First-principles data

formula	case	method	remark	segregation energy from a substitutional site in bulk Rh (negative if bound) [eV]
Ni segregated at the Σ7 (321)[-111] symmetric tilt grain boundary in fcc Rh	replacing the least crowded rhodium atom, one solute atom for every 0.81 nm²	r²SCAN	this method missed its lab check	-0.07